First-principles data

rhombohedral Sc$_{4}$Ni$_{3}$Ga (#166) by r2SCAN → unscreened free-electron (Drude) plasma energy 4.36 eV, minimum Drude plasma frequency over polarization directions 4.00 eV, ħω of the lowest plasmon 13.77 eV, absorptance averaged over the solar spectrum in the opaque limit 43 %, fraction of daylight transmitted by a 10-nm-thick film 41 %, width of the photon-energy range with hyperbolic dispersion 0.00 eV
monoclinic TlAg$_{2}$CoF$_{8}$ (#10) by r²SCAN+U shifted to the HSE06 gap → calculated absorption onset relative to the band gap 0.01 eV, direct absorption onset at α = 10 μm⁻¹ 2.28 eV, absorption coefficient at 589 nm from direct transitions 0.00 per μm, photovoltaic efficiency limit of a 0.5 μm film from direct optical transitions 16.8 %